CoTaO4 in #109 / r²SCAN+U / bulk modulus 226 GPa
Th7Ni3 in #186 / GGA-PBE / calculated band gap 0.00 eV; vs lab value: band gap 0 eV (D10_2, Fe3Th7 type, a metal, no gap)
Mg(BF4)(HF2) in #67 / r²SCAN+rVV10 / calculated least direct gap 6.82 eV
Rb2Se2 in #189 / r²SCAN+rVV10 / volume 38.1 Å³ per atom
Li2Pb2CuB4O10 in C2/c / HSE06 / calculated least direct gap 4.22 eV
Li2BiFe3O8 in P4332, compare: mixture / PBEsol against the same mixture / energy in PBEsol above the mixture of its competing phases -38 meV per atom
Rb3ScBr4Cl2 in #15 / GGA-PBE / density 2.75 g/cm³ / energy above competing phases 1 meV/atom / cohesive energy 3.38 eV/atom
Mn3RhH in #194 / r²SCAN / largest atomic moment 3.32 μB / magnetisation 0.00 T / size of the spin polarisation at Fermi level 0.0 % / lead of parallel spins over the best other order -264.7 meV per magnetic atom
BaSrZrO4 in #39 / r²SCAN / magnetic moment 0.00 μB per atom
lithium tungstate in #13 / HSE06 / calculated band gap 5.09 eV; vs lab value: Li2WO4 (R-3): optical gap 3.5 eV (indirect-transition Tauc fit, Kubelka-Munk Tauc plot)
Tb3ScS6 in #5 / r²SCAN (remark: 4f levels left out) / calculated band gap 2.01 eV
ThPb in #62 / r²SCAN / formation energy -0.43 eV per atom